{"formula": "hydroxylated anatase TiO2(001), with 4.7 terminal OH per nm²", "case": "surface Ti atom (bonded to 5 O, and to O of the adsorbate; 1.3 Å below the adsorbate-free surface's top heavy atom) beside the adsorbed product of the step O-TiI3* + H2O → O-TiI2(OH)* + HI (earlier: TiI4 binds at O-H and loses I as HI), coverage 0.78 per nm²", "xc": "HSE06 ΔSCF on r2SCAN+rVV10 geometries", "remark": "its lab check passed, but had no case like this; the real surface's full reconstruction is left out; the product may have lower forms; less sure, as electrons probably drifted into a level that the hole pulls down; less sure for a transition metal in a compound", "XPS chemical shift of Ti 2p3/2 from the substrate component [eV]": -0.25}
{"formula": "Si0.5Ge0.5(100)-(2×1), with one H on each dimer atom", "case": "Ti atom (in C9H21O3Ti; bonded to 3 O, and to Si of the surface) of the adsorbed product of the step Si-H* + Ti(OiPr)4 → Si-Ti(OiPr)3* + iPrOH, coverage 0.82 per nm²", "xc": "r2SCAN ΔSCF on r2SCAN+rVV10 geometries", "remark": "not checked against measurements; one random arrangement of the alloy; the product may have lower forms; less sure, as electrons probably drifted into a level that the hole pulls down; less sure for a transition metal in a compound", "core-level Ti 2p3/2 binding-energy shift (relative to Ti bonded to 4 O in gaseous Ti(OiPr)4) [eV]": -1.31, "final-state (screening) part of the Ti 2p3/2 shift (relative to Ti bonded to 4 O in gaseous Ti(OiPr)4) [eV]": -2.04}
{"formula": "pristine Rh(111)", "case": "Ti atom (in Cl2Ti; bonded to 2 Cl, and to 4 Rh of the surface) of the adsorbed product of the step TiCl3* → TiCl2* + Cl* (earlier: TiCl4 dissociates at its bond to Cl), adsorbed at an areal density of 1.01/nm²", "xc": "r2SCAN ΔSCF on r2SCAN+rVV10 geometries", "remark": "not checked against measurements; the product may have lower forms; less sure for a transition metal in a compound", "Ti 2p3/2 BE shift from Ti with 4 bonded Cl neighbors in TiCl4 vapor (WF of the adsorbate-free surface added) [eV]": -5.28, "Ti 2p3/2 binding-energy shift excluding final-state relaxation, with the pre-adsorption surface work function added (reference: Ti bonded to 4 Cl in gas-phase TiCl4) [eV]": -1.90, "final-state (FS) term of the Ti 2p3/2 CLS (ref. Ti bound to 4 Cl in TiCl4 gas, adsorbate-free surface WF added) [eV]": -3.38}
{"formula": "clean C54 TiSi2(001) surface", "case": "surface Ti atom (bonded to 8 Si, and to Br of the adsorbate; 0.1 Å above the adsorbate-free surface's top heavy atom; one of 2 alike) beside reacted Br2 (split into 2 × Br (on Ti)), adsorbed at an areal density of 0.64/nm²", "xc": "r2SCAN ΔSCF on r2SCAN+rVV10 geometries", "remark": "its lab check passed, but had no case like this; the thin slab distorts; the surface is metastable, as it has a lower form; other products may be lower", "XPS chemical shift of Ti 2p3/2 from the substrate component [eV]": 0.89, "initial-state component of the Ti 2p3/2 binding energy shift with respect to the substrate line [eV]": 1.20, "final-state relaxation term in BE(Ti 2p3/2) − BE(substrate Ti 2p3/2) [eV]": -0.31}
{"formula": "(-111)-oriented monoclinic HfO2 after surface hydroxylation (2.3 × 10¹⁴ terminal and 2.3 × 10¹⁴ bridging OH groups/cm²)", "case": "Ti atom (bonded to 4 O, and to 2 O of the surface) of intact adsorbed Ti(OiPr)4, adsorbed at an areal density of 0.57/nm²", "xc": "PBEsol ΔSCF on r2SCAN+rVV10 geometries", "remark": "not checked against measurements; less sure for a transition metal in a compound", "core-level Ti 2p3/2 binding-energy shift (relative to Ti bonded to 4 O in gaseous Ti(OiPr)4) [eV]": 0.21}
{"formula": "β-Si3N4 (0001) with surface densities of 6.0 nm⁻² for OH and 6.0 nm⁻² for NH", "case": "Ti atom (in C8H25N4Ti; bonded to 4 N, and to O of the surface) of reacted Ti(NMe2)4 (turned into C8H25N4Ti (with H from the slab, on O)), adsorbed at an areal density of 0.67/nm²", "xc": "PBEsol ΔSCF on r2SCAN+rVV10 geometries", "remark": "not checked against measurements; the surface is metastable, as it has a lower form; other products may be lower; less sure for a transition metal in a compound", "core-level Ti 2p3/2 binding-energy shift (relative to Ti bonded to 4 N in gaseous Ti(NMe2)4) [eV]": 0.61}
{"formula": "pristine W(110)", "case": "Ti atom (in C4H12N2Ti; bonded to 2 N, and to 3 W of the surface) of the adsorbed product of the step Ti(NMe2)3* → Ti(NMe2)2* + NMe2* (earlier: Ti(NMe2)4 dissociates at its bond to NMe2), adsorbed at an areal density of 0.88/nm²", "xc": "RPBE ΔSCF on r2SCAN+rVV10 geometries", "remark": "not checked against measurements; the product may have lower forms; less sure for a transition metal in a compound", "core-level Ti 2p3/2 binding-energy shift (relative to Ti bonded to 4 N in gaseous Ti(NMe2)4, after adding the adsorbate-free surface's work function) [eV]": -1.67}
{"formula": "pristine GaN(10-10)", "case": "Ti atom (bonded to 4 Cl, and to 2 N of the surface) of intact adsorbed TiCl4, adsorbed at an areal density of 1.01/nm²", "xc": "PBEsol ΔSCF on r2SCAN+rVV10 geometries", "remark": "not checked against measurements; partly dissociated, with a bond stretched by over 18%; less sure, as electrons probably drifted into a level that the hole pulls down; less sure for a transition metal in a compound", "shift in Ti 2p3/2 core ionisation energy relative to titanium attached to 4 Cl in TiCl4 gas [eV]": -2.84}
{"formula": "bare TiN(100)", "case": "Ti atom (bonded to 4 Br, and to N of the surface) of intact adsorbed TiBr4, coverage 0.86 per nm²", "xc": "RPBE ΔSCF on r2SCAN+rVV10 geometries", "remark": "its lab check passed, but had no case like this; less sure for a transition metal in a compound", "XPS chemical shift of Ti 2p3/2 from the substrate component [eV]": -0.04}
{"formula": "pristine InP(110)", "case": "Ti atom (in C6H18N3Ti; bonded to 3 N, and to P of the surface) of the adsorbed product of the step Ti(NMe2)4 → Ti(NMe2)3* + NMe2*, adsorbed at an areal density of 0.68/nm²", "xc": "r2SCAN ΔSCF on r2SCAN+rVV10 geometries", "remark": "not checked against measurements; the product may have lower forms; less sure, as electrons probably drifted into a level that the hole pulls down; less sure for a transition metal in a compound", "core-level Ti 2p3/2 binding-energy shift (relative to Ti bonded to 4 N in gaseous Ti(NMe2)4) [eV]": 0.23, "final-state (screening) part of the Ti 2p3/2 shift (relative to Ti bonded to 4 N in gaseous Ti(NMe2)4) [eV]": -1.98}
{"formula": "pristine Pt(111)", "case": "Ti atom (in C6H18N3Ti; bonded to 3 N, and to 3 Pt of the surface) of the adsorbed product of the step Ti(NMe2)4 → Ti(NMe2)3* + NMe2*, adsorbed at an areal density of 0.94/nm²", "xc": "RPBE ΔSCF on r2SCAN+rVV10 geometries", "remark": "not checked against measurements; the program warned about the relaxation's electronic state; the product may have lower forms; less sure for a transition metal in a compound", "core-level Ti 2p3/2 binding-energy shift (relative to Ti bonded to 4 N in gaseous Ti(NMe2)4, after adding the adsorbate-free surface's work function) [eV]": 0.06}
{"formula": "bare Cu(111)", "case": "Ti atom (bonded to 4 O, and to Cu of the surface) of intact adsorbed Ti(OMe)4, coverage 1.14 per nm²", "xc": "r2SCAN ΔSCF on r2SCAN+rVV10 geometries", "remark": "not checked against measurements; less sure for a transition metal in a compound", "core-level Ti 2p3/2 binding-energy shift (relative to Ti bonded to 4 O in gaseous Ti(OMe)4, after adding the adsorbate-free surface's work function) [eV]": -1.59, "initial-state part of the Ti 2p3/2 shift (relative to Ti bonded to 4 O in gaseous Ti(OMe)4, after adding the adsorbate-free surface's work function) [eV]": 1.73, "final-state (screening) part of the Ti 2p3/2 shift (relative to Ti bonded to 4 O in gaseous Ti(OMe)4, after adding the adsorbate-free surface's work function) [eV]": -3.32}